DFT results

[r2SCAN] amorphous oxide of Ga and Zn in the atomic ratio 2:1, Ga atom (bonded to 4 O; 3.56 Å from the defect) at an O vacancy holding one H (charge -1; as H on metal; the missing O was bonded to 3 Ga; nearest metals Ga at 1.4 Å, Ga at 1.6 Å, Ga at 2.2 Å, Ga at 3.4 Å and Zn at 3.4 Å) (remark: such values missed their lab check; a learned potential made the glass; metals trap two of the electrons, and in HSE06 such forms are almost never as stable as charge +1): quadrupole coupling C_Q of ⁷¹Ga = -8.9 MHz, field-gradient asymmetry η = 0.17
[PBEsol ΔSCF on r²SCAN+rVV10 geometries] clean NiSi(010) (Pnma setting, b the shortest axis), O atom (bonded to C, and to Si of the surface; O-C 1.36 Å, O-surface Si 1.71 Å) of intact adsorbed Mo(CO)6, surface coverage 0.89 nm⁻² (remark: not checked against measurements; the thin slab distorts; the surface is metastable, as it has a lower form; at best metastable, as a reacted form is lower; a bond of the surface opens): core-level O 1s binding-energy shift (relative to O bonded to C in gaseous hexacarbonylmolybdenum, after adding the adsorbate-free surface's work function) = -3.50 eV
[r²SCAN+rVV10] one Cu atom on substrate-free monolayer 1H-MoSe2 with one vacant Mo site, adsorption site, 80-atom periodic sheet (remark: the spin state depends on the k-mesh): highest filled level relative to the vacuum (on the atom's side) = -5.22 eV, lowest empty level relative to the vacuum (on the atom's side) = -4.96 eV
[rev-vdW-DF2] SiH3N(CH3)2 adsorbed on Si-terminated hexagonal MoSi2(10-11) (remark: this method missed its lab check on binding energies): harmonic free energy of adsorption at 10 Pa (200 °C) = 0.64 eV, harmonic free energy of adsorption at 10 Pa (300 °C) = 0.90 eV, harmonic free energy of adsorption at 10 Pa (400 °C) = 1.16 eV
[optB88-vdW//rev-vdW-DF2] adsorbed CH2CHCCH2 on Rh(111) (remark: the same calculation in rev-vdW-DF2 missed its lab check): formation energy (against CH4(g) and H2(g)) = 2.99 eV
[PBEsol] (Zn, Ge)-codoped w-AlN with Zn on 8.33% and Ge on 8.33% of cation sites, unstressed, disorder represented by a single Al40Zn4Ge4N48 quasirandom cell: static permittivity perpendicular to c (at fixed strain) = 8.74, static permittivity along c (at fixed strain) = 10.30
[PBE0-D3(BJ)/SMD//B3LYP-D4 with no outer waters] aqueous equilibrium [Ce(H2O)9]⁴⁺ + C2H6O7P2²⁻ ⇌ [Ce(C2H6O7P2)(H2O)7]²⁺ + 2 H2O, ligand, in any protonation state: 1-hydroxyethane-1,1-diphosphonate (remark: the same calculation in ωB97M-V/SMD missed its lab check; the method's mean absolute error on like measurements is 8.8 log units): log10 of the binding constant at 25 °C = 30.4
[LAK on r²SCAN geometries] amorphous InGaZnO_x (In/Ga/Zn molar ratio 2/1/2), O atom (bonded to 2 In and 1 Ga; 3.42 Å from the defect) at an O vacancy holding one H (charge +1; as H on metal; the missing O was bonded to 1 In, 1 Ga and 1 Zn; nearest metals Ga at 1.8 Å, Zn at 1.9 Å, In at 2.2 Å, In at 3.5 Å and Ga at 3.5 Å) (remark: such values missed their lab check; a learned potential made the glass): quadrupole coupling C_Q of ¹⁷O = 5.22 MHz